Calculated properties

## Hf3Ge3N8 (R-3m)
PBEsol results
volume: 11.7 Å³ per atom

## NbCr2C2N (Amm2)
MACE-MPA-0 (machine-learned potential) results
volume: 9.3 Å³ per atom

## TiPtNiZn (F222)
PBEsol results
volume: 13.3 Å³ per atom

## In2Al2As3Sb (Amm2)
PBEsol results
volume: 26.9 Å³ per atom

## ordered In0.5Al0.5P (Pmmn)
BEEF-vdW results
volume: 18.9 Å³ per atom

## CdHg3SeS2Te (Cm)
vdW-DF3-opt1 results
volume: 28.8 Å³ per atom

## MgAs2O6 (C2/m)
HSE06 results
volume: 12.6 Å³ per atom

## ordered Ta0.5Nb0.5Mo (C2/m)
r2SCAN results
volume: 16.7 Å³ per atom

## Sr2K2NiO2S2 (I4/mmm)
MACE-MPA-0 (machine-learned potential) results
volume: 21.1 Å³ per atom

## MgYScPt2 (I-4m2)
HSE06 results
volume: 20.8 Å³ per atom

## Zn2Ga (P-3m1)
LDA results
volume: 14.6 Å³ per atom

## RbLiTa2O6 (Pmm2)
HSE06 results
volume: 12.8 Å³ per atom

## MgSn2 (C2/c)
PBEsol results
volume: 24.4 Å³ per atom

## Pt6SnPb5 (R32), under biaxial strain of -2.25% in the (0001) plane
PBEsol results
volume: 20.9 Å³ per atom

## Ti5WAu2 (P-4m2)
PBEsol results
volume: 15.9 Å³ per atom

## AuAg (Pmma)
HSE12 results
volume: 17.6 Å³ per atom

## Ga3Al2P2Sb3 (R3m)
SCAN+rVV10 results
volume: 25.0 Å³ per atom

## HfVPt2 (Imma)
OFR2 results
volume: 16.2 Å³ per atom

## KGdPo2 (P63/mmc)
HSE06 results
volume: 39.1 Å³ per atom

## ordered Ga0.75Al0.25N (R3m), -1.6% strain applied along the [11-20] axis
r2SCAN results
volume: 11.0 Å³ per atom

## Li3SbSe3S (Cm)
rev-vdW-DF2 results
volume: 24.6 Å³ per atom

## ordered Ag2Te0.5Se0.5 (P21)
SCAN+rVV10 results
volume: 20.9 Å³ per atom

## Co4CuAgAl2 (Cmmm), under biaxial strain of +4.5% in the (001) plane
PET-OMat-S (machine-learned potential) results
volume: 13.1 Å³ per atom

## Rb2MnSnS4 (I-42m)
r2SCAN results
volume: 27.0 Å³ per atom